First-principles data

InGaAlP₃ [P3m1, no. 156], +3% biaxial strain in (0001), no Poisson relaxation; PBEsol (remark: without LO-TO splitting); maximum zone-center phonon frequency (no LO-TO splitting): 411 1/cm
Al₄AsN₃ [P-43m, no. 215]; LDA (remark: without LO-TO splitting); maximum zone-center phonon frequency (no LO-TO splitting): 586 1/cm